Calculations on BiMnVO5 (space group P-1) (at 300 K) with r2SCAN+U yield a phonon frequency below which 50% of the heat is carried of 37 cm-1 and a phonon frequency below which 90% of the heat is carried of 153 cm-1.